Simulation summary

| Compound | Space group | Case | Theory | Remark | Result |
|---|---|---|---|---|---|
| Sc3ZnAl2 | P4/mmm | (110) surface, 9.3 Å film | HSE06 | doubtful: it includes the strain energy of another functional's geometry | surface energy σ 1.40 J m⁻² |
| Co₂ZnSi | - | thin film exposing the (110) face, about 11 Å thick (on the ordered crystal's own axes) | PBEsol | - | near-Fermi-level density of states (DOS, window half-width ≈ 0.2 eV) 0.737 states/eV per atom |
| ScCuSSe | C2/m | (100) surface, 18.6 Å film | LDA | - | conduction band minimum below the vacuum level 4.15 eV |
| Sc4Ir2Si | - | (0001) film, about 15 Å thick (on the ordered crystal's own axes), with Hf for the outermost Sc | r²SCAN | - | near-Fermi-level density of states (DOS, window half-width ≈ 0.2 eV) 0.675 states/eV per atom |
| Sr₂TeI₂ | P3̄m1 | Sb-on-Te substitution, 1 in 7 | HSE06+D3(BJ) | - | calculated widest band gap in the vicinity of the Fermi level 2.185 eV; calculated occupied-unoccupied gap 0.650 eV; M_tot per cell 1 Bohr magnetons; maximum local spin moment 0.447 Bohr magnetons |
| Ba₃SrNb₂O₉ | P3̄m1 | Si-on-O substitution (6-fold site), 1 in 18 | r²SCAN | doubtful: the moment doesn't fit the electron count, so bands are partly filled on this k-mesh | M_tot per cell 0.875 Bohr magnetons; maximum local spin moment 0.356 Bohr magnetons |
| V₇Ge | I4/mmm | neutral Ge-on-vanadium antisite (site 2 of 3), 32-atom cell | r²SCAN | - | near-Fermi-level density of states (DOS, window half-width ≈ 0.4 eV) 0.982 states/eV per atom |
| V₂ReMoS₈ | Pmm2 | neutral O at an interstitial site, 24-atom cell | rVV10 | - | near-Fermi-level density of states (DOS, window half-width ≈ 0.4 eV) 0.356 states/eV per atom |